First-principles data

r²SCAN run on Cu2Se [No. 2] finished: energy of formation = -0.12 eV per atom [experiment: Cu2Se (α): formation enthalpy -59.3 kJ/mol (298.15 K, direct synthesis calorimetry)]
r²SCAN run on Be4KNi8P3 [No. 123] finished: energy of formation = -0.45 eV per atom
r²SCAN run on L10 PdZn [P4/mmm] finished: energy of formation = -0.60 eV per atom
r²SCAN run on LaMoO6Sb [No. 52] finished: energy of formation = -2.44 eV per atom
r²SCAN run on Ca3N2 [No. 12] finished: energy of formation = -0.90 eV per atom [experiment: Ca3N2 (Ia-3): formation enthalpy -103.2 kcal/mol, or -0.895 eV/atom]
r²SCAN run on O32Pb2Si15 [No. 1] finished: energy of formation = -2.85 eV per atom
r²SCAN run on B2DyRu [No. 62] finished: energy of formation = -0.68 eV per atom
r²SCAN run on Ca4Ni3O10 [No. 14] finished: energy of formation = -2.05 eV per atom
r²SCAN run on HgO3Ti [No. 12] finished: energy of formation = -2.14 eV per atom
PBEsol run on Si16Ta7W [No. 152] finished: energy of formation = -0.56 eV per atom
r²SCAN run on CuAl2-type NiTa2 finished: energy of formation = -0.25 eV per atom
PBEsol run on LiS8Ti4 [No. 216] finished: energy of formation = -1.38 eV per atom
r²SCAN run on AsGeTh2 [No. 166] finished: energy of formation = -1.28 eV per atom
r²SCAN run on AgAl3Au2Ti3 [No. 63] finished: energy of formation = -0.43 eV per atom
r2SCAN+rVV10 run on In3P4Zn [No. 215] finished: energy of formation = -0.24 eV per atom
r2SCAN+rVV10 run on CuNaTe [No. 198] finished: energy of formation = -0.48 eV per atom
r²SCAN run on CsCuSe3Zr [No. 63] finished: energy of formation = -1.34 eV per atom
r2SCAN+rVV10 run on GeNb2Mo2S8 [P21/c] finished: energy of formation = -1.02 eV per atom
r²SCAN run on ordered GeTe0.2S1.8 [No. 81] finished: energy of formation = -0.35 eV per atom
r2SCAN+D4 run on BO [No. 166] finished: energy of formation = -1.87 eV per atom
r²SCAN run on C4NaY7 [No. 187] finished: energy of formation = -0.32 eV per atom
r²SCAN run on Bi2GaMn2Rh4 [No. 63] finished: energy of formation = -0.29 eV per atom
r²SCAN run on Sr5Ta4O15 [P-3m1] finished: energy of formation = -3.31 eV per atom
r²SCAN run on AlC3Ta4 [No. 194] finished: energy of formation = -0.65 eV per atom
r2SCAN+rVV10 run on As2Hg3Se6 [No. 217] finished: energy of formation = -0.18 eV per atom
r2SCANh run on Hf22MgN16O24U [No. 1] finished: energy of formation = -2.94 eV per atom
r2SCAN+rVV10 run on As2GaGeRh4 [No. 6] finished: energy of formation = -0.60 eV per atom
r²SCAN run on GdPd6Sn [No. 225] finished: energy of formation = -0.66 eV per atom
r²SCAN run on Rh2SnTi [No. 51] finished: energy of formation = -0.61 eV per atom
r²SCAN run on AlGa6O28Si8Tc [No. 1] finished: energy of formation = -2.56 eV per atom
r²SCAN run on monoclinic CuNb2O6 [P21/c] finished: energy of formation = -2.42 eV per atom
r²SCAN run on B2GaVW [No. 59] finished: energy of formation = -0.45 eV per atom